Compound, Space group, Method, Result
H2InI5, P1, r2SCAN+D3(BJ), m_h* (harmonic average over directions) 0.900 m0
BiP3S6, P21/m, LDA, m_h* (harmonic average over directions) 0.587 m0
TlBiF4, R-3m, WC, m_h* (harmonic average over directions) 3.778 m0
Li3HF2, C2/c, PBEsol, "m_h* (harmonic average over directions) 2.353 m0; shear modulus (VRH average) 48.80 GPa; polycrystalline Young's modulus (Hill) 114.7 GPa; largest normal-mode wavenumber at the simulation cell's Brillouin-zone center 992.0 cm^-1; energy of mixing ΔE_mix (reference states: LiF and LiH, both in space group Fm-3m) 18.64 meV/atom; Poisson's ratio from the Hill-averaged bulk and shear moduli 0.175"